DFT results

crystal; case; method; remark; Zn 1s binding energy shift in the initial-state approximation, relative to the Zn mean in the pristine film [eV]; change in the atom's initial-state Zn 1s binding energy on introducing the defect [eV]
amorphous InGaZnO4 (cooled at 270 K/ps); "Zn atom (bonded to 4 O; 2.52 Å from the defect) at interstitial H (charge -1; as H on metal; nearest metals Zn at 1.7 Å, Zn at 1.7 Å, Zn at 2.4 Å, Zn at 2.5 Å and Zn at 3.0 Å)"; r2SCAN; "not checked against measurements; a learned potential made the glass; usually not the lowest form at this charge; without the cell's charged background, about 0.2 eV higher per unit of positive charge; with the core hole its sign may differ"; 0.20; -0.13